r2SCAN ΔSCF on HSE06 geometries gives a Zr atom (bonded to 6 O at 2.04 to 2.35 Å; 2.3 Å from the defect's centre; 4.2 Å into the amorphous ZrO2 from the interface) at an O vacancy (charge 0; 5.6 Å into the amorphous ZrO2 from the interface) in a stack of amorphous Al2O3 with an amorphous ZrO2 overlayer (remark: atoms' shifts narrowly missed their lab check; one small model of the interface) a core-level Zr 3d binding-energy shift (relative to the mean line inside the amorphous ZrO2 without the defect) of -1.11 eV.